A15 Nb₃Pt (Pm-3n, cubic), Ru_Nb, 1 in 24 by GGA-PBEsol -> N(E) within ~0.4 eV of E_F 1.043 states/eV per atom
Li₂IrCl₆ (R-3, rhombohedral), S_Cl, 16.7% S by rVV10 -> N(E) within ~0.4 eV of E_F 0.202 states/eV per atom, near-E_F spin polarization -36.55 %, net spin magnetic moment per cell 2 μ_B, largest single-site spin moment (m_max) 0.696 μ_B
Y₂CoIn₈ (Cmmm, orthorhombic), Lu_Y, 1 in 6 by GGA-PBEsol -> N(E) within ~0.4 eV of E_F 0.407 states/eV per atom
Ba₂MnReO₆ (I4/mmm, tetragonal) by r2SCAN meta-GGA (remark: doubtful) -> N(E) within ~0.4 eV of E_F 0.388 states/eV per atom, near-E_F spin polarization -37.10 %, largest single-site spin moment (m_max) 4.174 μ_B
Ta₂NbWSe₈ (Pmm2, orthorhombic), P_Se (next to 1 Ta and 2 W), 1 in 16 by r2SCAN meta-GGA -> N(E) within ~0.4 eV of E_F 0.509 states/eV per atom
ordered Hf₀.₅Zr₀.₅In₀.₅Al₀.₅ (P4mm, tetragonal), neutral Hfᵢ, 32-atom cell by HSE06 hybrid DFT -> N(E) within ~0.4 eV of E_F 0.494 states/eV per atom
Sr₆Y₃CdAg₅ (C2/m, monoclinic), far pair by HSE06 hybrid DFT -> N(E) within ~0.4 eV of E_F 0.737 states/eV per atom
ScHf₄N₄ (I4/m, tetragonal), neutral V_Sc, 36-atom cell by r2SCAN+SOC -> N(E) within ~0.4 eV of E_F 0.300 states/eV per atom
Ca5Ag (C2/m), neutral Ca vacancy (12-fold site), 36-atom cell by HISS -> N(E) within ~0.4 eV of E_F 0.789 states/eV per atom
ordered Mg₀.₈Zn₀.₂Y (P4/mmm, tetragonal), Ca_Y (site 2 of 3), 20% Ca by r2SCAN+SOC -> N(E) within ~0.4 eV of E_F 0.878 states/eV per atom
Zr₃V₂C₅ (C2/m, monoclinic), neutral Zr_V, 30-atom cell by r2SCAN meta-GGA -> N(E) within ~0.4 eV of E_F 0.351 states/eV per atom
TiMo₂Ge₆ (C222, orthorhombic), As_Ge (next to 5 Ge, 2 Mo and 3 Ti), 1 in 24 by r2SCAN+rVV10 -> N(E) within ~0.4 eV of E_F 0.377 states/eV per atom
Zr₂NbAu (P4/mmm, tetragonal), neutral V_Nb, 32-atom cell by r2SCAN meta-GGA -> N(E) within ~0.4 eV of E_F 1.007 states/eV per atom
Ge3C2 (I-4m2), neutral Ge vacancy (site 1 of 4), 50-atom cell by HSEsol -> N(E) within ~0.4 eV of E_F 0.143 states/eV per atom
V₄GaC₃ (P6₃/mmc, hexagonal) by r2SCAN meta-GGA -> N(E) within ~0.4 eV of E_F 0.411 states/eV per atom
Ge₃Si₈C (Cm, monoclinic), neutral V_Ge (next to 1 C), 36-atom cell by GFN1-xTB (tight binding) -> N(E) within ~0.4 eV of E_F 0.288 states/eV per atom
VHf₃TaS₁₀ (P3m1, trigonal), neutral vanadium-on-Hf antisite defect (site 1 of 3), 45-atom cell by r2SCAN meta-GGA -> N(E) within ~0.4 eV of E_F 0.337 states/eV per atom, near-E_F spin polarization 60.11 %, net spin magnetic moment per cell 5.145 μ_B, largest single-site spin moment (m_max) 1.276 μ_B
Pt2AgS4 (I41/amd), Cl substituting for S, 1 in 16 by r2SCAN+rVV10+SOC -> N(E) within ~0.4 eV of E_F 0.278 states/eV per atom
WPt₆Ni (P4/mmm, tetragonal) by GGA-PBEsol -> N(E) within ~0.4 eV of E_F 1.084 states/eV per atom, near-E_F spin polarization -13.78 %, largest single-site spin moment (m_max) 0.394 μ_B
Zr₃V₃C (Fd-3m, cubic), Bi_V (site 2 of 2), 1 in 12 by r2SCAN meta-GGA -> N(E) within ~0.4 eV of E_F 1.152 states/eV per atom
La3Rh2In2Ga (Amm2) by vdW-DF3-opt1 -> N(E) within ~0.4 eV of E_F 0.741 states/eV per atom, alloy formation enthalpy from the P-62m parent compounds La₃Rh₂In₃ and La₃Rh₂Ga₃ 0.568 meV/atom
La2Pd4InSi3 (P-4m2), neutral H interstitial, 30-atom cell by HSE06 hybrid DFT -> N(E) within ~0.4 eV of E_F 0.420 states/eV per atom
BaLaTe₂ (R-3m, rhombohedral), Se_Te, 1 in 14 by r2SCAN meta-GGA (remark: doubtful) -> N(E) within ~0.4 eV of E_F 0.489 states/eV per atom
ZrNbRu₂ (P4/mmm, tetragonal), neutral Nb_Ru, 32-atom cell by rMS-RPBEl -> N(E) within ~0.4 eV of E_F 0.769 states/eV per atom